DFT results

With PBEsol, we obtain for the (1 1 0) surface plane of Mn2As (dimanganese arsenide) in F-43m, no. 216 (9.7 Å thin film) (remark: doubtful) a surface formation energy of 1.89 J m⁻².
Calculations on the (1 0 0) surface plane of Au3Ag in I4/mmm, no. 139 (8.1 Å thin film) with PBEsol yield an E_vac − EF of 4.96 eV.
Calculations on the (001) surface of BaCuBSe3 in C2/m (21.2 Å film) with PBEsol yield a calculated VBM–CBM gap of 0.61 eV.
With r²SCAN, we obtain for a neutral O vacancy in Zr3TiO in Pm-3m (35-atom cell) a near-Fermi-level density of states (DOS, window half-width ≈ 0.4 eV) of 0.914 states/eV per atom.
Calculations on the (0 1 0) surface plane of TaO2 (tantalum dioxide) in P21/c, no. 14 (7.2 Å thin film) with r²SCAN+D3(BJ)-ATM yield an electron affinity of 3.80 eV.
With r²SCAN, we obtain for a neutral tin self-interstitial in Zr3Nb2Sn3 in P63/mcm, no. 193 (supercell of 32 atoms) a near-Fermi-level density of states (DOS, window half-width ≈ 0.4 eV) of 0.530 states/eV per atom.
Calculations on a neutral tellurium-on-sulfur antisite defect (site 6 of 7) in Mo2V2S7Te in P3m1, no. 156 (supercell of 36 atoms) with rVV10 (remark: doubtful) yield a near-Fermi-level density of states (DOS, window half-width ≈ 0.4 eV) of 0.342 states/eV per atom.
Calculations on Ti4GaS8 in F-43m, no. 216 with PBEsol yield a V/N of 18.3 Å3/atom.